Computed values

a Ge dangling bond (backed by two Ge and one O) with Al in place of the Ge near the interface of GeO2 on Ge(001), 0.8 Å into the Ge from interface 1
functional: HSE
remark: one site in one model; shallow levels aren't counted; the defect moves or rebonds away from this site
ground-state charge state in the p-type limit (E$_{F}$ at the Ge VBM): -1 e
most stable charge state for a Fermi level at the Ge conduction-band edge: -2 e

Ge monovacancy near the interface between SiO$_{2}$ and Ge(001), 2.0 Å from interface 1 into the Ge, bonded to 4 Ge atoms
functional: HISS
remark: one site in one model; shallow levels aren't counted
ground-state charge state in the p-type limit (E$_{F}$ at the Ge VBM): 0.00 e
most stable charge state for a Fermi level at the Ge conduction-band edge: -2 e